Computed values

HSE06 gives the (1 1 0) surface plane of intermetallic Ta5Fe [P4/mmm] (t_film = 9.0 Å) (remark: doubtful: it includes the strain energy of another functional's geometry) an E_surf of 2.60 J/m2.
WC gives the (110) surface of TaMo2 [P4/mmm] (4.5 Å film) (remark: doubtful: it includes the strain energy of another functional's geometry) an E_surf of 3.15 J/m2.